Simulation summary

Task: estimate the GFN1-xTB (tight binding) result for InAl5P6 in Cm (-2% uniaxial strain along [010]).
Answer: strain energy per atom 2.685 meV atom⁻¹ and axial stress under uniaxial loading (tensile positive) -1.954 GPa

Task: estimate the PET-OMat-S (machine-learned potential) result for Nb2Ti2CN3 in Cmmm (-2.25% uniaxial strain along [001]).
Answer: strain energy per atom 6.282 meV atom⁻¹ and axial stress under uniaxial loading (tensile positive) -8.569 GPa

Task: estimate the GGA-PBE result for SnGe in Imm2 (+1% biaxial strain in the (010) plane).
Answer: strain energy per atom 1.507 meV atom⁻¹ and average in-plane stress (σ$_{xx}$ + σ$_{yy}$)/2 (tensile > 0) 0.772 GPa

Task: estimate the PET-OMAD-S (machine-learned potential) result for Ni3Tl2S2 in R-3m (-1.5% biaxial strain in the (10-10) plane).
Answer: strain energy per atom 2.569 meV atom⁻¹ and average in-plane stress (σ$_{xx}$ + σ$_{yy}$)/2 (tensile > 0) -1.705 GPa

Task: estimate the r²SCAN result for hexagonal TaNb$_{4}$N$_{5}$ in P-6m2, No. 187 (+2.4% (11-20) biaxial strain) (remark: doubtful).
Answer: strain energy per atom 28.48 meV atom⁻¹

Q: What does BLYP give for 8H-silicon carbide (+3% (0001) biaxial strain)?
A: The strain energy per atom is 29.96 meV atom⁻¹ and the average in-plane stress (σ$_{xx}$ + σ$_{yy}$)/2 (tensile > 0) is 14.19 GPa.

Task: estimate the PET-OMat-S (machine-learned potential) result for Co3Cu3Cd2N2 in P-4m2 (+1.6% biaxial strain in the (001) plane).
Answer: strain energy per atom 4.285 meV atom⁻¹ and average in-plane stress (σ$_{xx}$ + σ$_{yy}$)/2 (tensile > 0) 3.526 GPa

Q: What does MACE-MPA-0 (machine-learned potential) give for α-titanium in P6$_{3}$/mmc, No. 194 (-0.5% (0001) biaxial strain)?
A: The strain energy per atom is 0.701 meV atom⁻¹ and the average in-plane stress (σ$_{xx}$ + σ$_{yy}$)/2 (tensile > 0) is -1.303 GPa.

Task: estimate the RPBE result for orthorhombic PZT 50/50 in Pmm2, No. 25 (+1% (010) biaxial strain) (remark: doubtful: it includes the strain energy of another functional's geometry).
Answer: strain energy per atom -2.968 meV atom⁻¹

Task: estimate the PET-OMAD-S (machine-learned potential) result for InAlN2 in Cm (+2.4% biaxial strain in the (100) plane, other dimensions held).
Answer: strain energy per atom 17.03 meV atom⁻¹ and average in-plane stress (σ$_{xx}$ + σ$_{yy}$)/2 (tensile > 0) 8.422 GPa

Q: What does DFT-LDA give for hexagonal YZn$_{3}$PAs$_{2}$ in P-6m2, No. 187 (+1.5% (11-20) biaxial strain)?
A: The strain energy per atom is 3.517 meV atom⁻¹ and the average in-plane stress (σ$_{xx}$ + σ$_{yy}$)/2 (tensile > 0) is 1.596 GPa.

Task: estimate the PW91 result for orthorhombic TiGeO$_{4}$ in Cmmm, No. 65 ((100) plane strained biaxially by +2%, remaining dimensions unchanged).
Answer: strain energy per atom 13.43 meV atom⁻¹ and average in-plane stress (σ$_{xx}$ + σ$_{yy}$)/2 (tensile > 0) 10.58 GPa